* tetragonal (P4mm) PbTiO3(001) sandwiched between RuO2-terminated SrRuO3(001) electrodes under short-circuit conditions, film of 17 cation layers ending in PbO, SrRuO3 (cubic perovskite) electrodes matched to the film's in-plane lattice, ideal abrupt monodomain model, La substituted for every terminal cation at the top interface, polarized toward the bottom interface, layers indexed from the top interface: r2SCAN+rVV10 (remark: not checked against measurements) mean net Bader charge on the cations of cation layer 7 1.43 e, mean net Bader charge on the cations of cation layer 8 2.30 e, mean net Bader charge on the cations of cation layer 9 1.43 e, mean net Bader charge on the cations of cation layer 10 2.30 e, mean net Bader charge on the cations of cation layer 11 1.43 e, mean net Bader charge on the cations of cation layer 12 2.30 e
* 4H-SiC, defect pair of substitutional vanadium on the silicon site and substitutional phosphorus on the carbon site, most stable configuration of each charge state: HSE06 (remark: not checked against measurements) variation in defect formation energy with Fermi level at the top of the valence band, charge state +2, isotropic volume change of -1.5% 250 meV, variation in defect formation energy with Fermi level at the top of the valence band, charge state +2, isotropic volume change of +1.5% -243 meV, change in defect formation energy at -2% biaxial strain in the (001) plane for charge state +2, with the Fermi level at the VBM 1058 meV, change in defect formation energy at +2% biaxial strain in the (001) plane for charge state +2, with the Fermi level at the VBM -658 meV, ΔE_form (-1% strain, uniaxial stress ∥ [100], q = +2, E_F at VBM, most stable orientation) 305 meV, ΔE_form (+1% strain, uniaxial stress ∥ [100], q = +2, E_F at VBM, most stable orientation) -102 meV
* CF3CO adsorbed on Ir(100): r2SCAN+rVV10//rev-vdW-DF2 (remark: the same calculation in rev-vdW-DF2 missed its lab check) E_form using H2O, CH4, HF and H2 gases as references 3.20 eV
* monoclinic HfO2 [P21/c], C on O's site next to Ca on Hf's site, charge 0, spin 1, on the O site with 3 Hf at a mean 2.08 Å, about C1 symmetry, nucleus: O with 1 C at 1.33 Å, 2 Hf at 2.11 to 2.80 Å and 1 Ca at 2.25 Å, 1.33 Å from the atom with the most spin: HSE06 local p-channel spin population (PAW-sphere projection) 0.195 electrons